Computed values

DFT (r2SCAN) predicts that missing O atom with 2 H atoms added, near the boundary of amorphous SiO2 on amorphous InGaZnO4 (5.6 Å into the amorphous SiO2 from interface 2) (remark: one site in one model; one charge is only metastable; the passivant doesn't stay bonded at the defect; includes a wider rearrangement of the stack; an unsure charge correction; its depth differs with its charge; the same calculation in HSE06 missed its lab check) has an E_t − E_v (+4/+2), a-InGaZnO4 of 2.65 eV and an E_t − E_v (+4/0), a-InGaZnO4 of 1.71 eV.
PBEsol on HSE06 geometries gives a pair made of a magnesium dopant on an aluminum site and a calcium dopant on an aluminum site in AlN (aluminium nitride) (charge +1, spin 3/2, about Cs symmetry) (remark: a state with opposed spins is lower; the ground state is unsure) a summed spin population Σρ(Al) of 0.04 electrons, a summed spin population Σρ(Ca) of 0.11 electrons, a summed spin population Σρ(Mg) of 0.01 electrons and a summed spin population Σρ(N) of 2.84 electrons.
ωB97M-V/C-PCM//B3LYP-D4 gives the aqueous cleavage of the Ge-Ge bond of GeH(GeH3)2-GeH3 (a cluster model of germanium) by HF with H3O⁺ (3 further explicit waters, etchant at 1 mol/L, its parts already together, an alternative to the lowest path found, direct path with no adduct) (remark: this method missed its lab check; a structure keeps a stray imaginary mode; ωB97M-V's barriers for Ge and SiGe are far above those from measured etch rates) a ΔG‡ at 25 °C (maximum rise in G from the reactants or any prior minimum) of 202.8 kJ/mol.
LAK on r²SCAN geometries gives an O atom (bonded to 1 Ga and 2 Zn; 3.69 Å from the defect) at interstitial H (charge -1; as a hydroxyl; nearest metals Zn at 2.4 Å, Zn at 2.5 Å, Zn at 2.5 Å, Zn at 2.6 Å and Ga at 2.8 Å) in non-crystalline Ga-Zn oxide of metal composition Ga:Zn = 1:5 (remark: such values missed their lab check; a learned potential made the glass; metals trap two of the electrons, and in HSE06 such forms are almost never as stable as charge +1; includes a lasting rearrangement of the glass) an oxygen-17 quadrupolar coupling C_Q of 4.57 MHz.